First-principles data

1. Sc4S(10-11) surface [R-3m, rhombohedral], 5.8 Å film: HSE12s (remark: doubtful: the cells may differ in a second way, such as a distortion that only some of them made, so their differences needn't come from the stated change) density of states within about 0.2 eV of the Fermi energy 1.060 states/eV per atom
2. HfTi2Ge2 [P4/mbm], (100) surface, 10.4 Å film: DFT-r2SCAN density of states within about 0.2 eV of the Fermi energy 0.871 states/eV per atom
3. Al3CuY3Ge2(10-10) surface [P-62m, hexagonal], 12.0 Å film: DFT-HSE06 density of states within about 0.2 eV of the Fermi energy 0.359 states/eV per atom
4. PdRh5(110) surface [P4/mmm, tetragonal], 3.8 Å film: vdW-DF density of states within about 0.2 eV of the Fermi energy 2.342 states/eV per atom
5. Al2AuTi3 [P4/mmm, tetragonal]: r²SCAN+SOC density of states within about 0.2 eV of the Fermi energy 0.877 states/eV per atom
6. BiPd4As3 [Imm2, orthorhombic]: DFT-PBEsol density of states within about 0.2 eV of the Fermi energy 0.401 states/eV per atom, G_Hill 31.72 GPa, isotropic Young's modulus in the Voigt–Reuss–Hill (VRH) scheme 88.09 GPa, polycrystalline Poisson's ratio ν (Hill average) 0.389, polycrystalline longitudinal elastic wave velocity vl 4.189 km/s, shear sound speed (polycrystalline) 1.789 km/s
7. Bi3Ni(010) surface [Pnma, orthorhombic], 4.1 Å film: DFT (LDA) density of states within about 0.2 eV of the Fermi energy 0.391 states/eV per atom
8. ordered Hf0.5Ti1.5Ga(010) surface [Pmc2_1, orthorhombic], 8.3 Å film: DFT-r2SCAN density of states within about 0.2 eV of the Fermi energy 1.442 states/eV per atom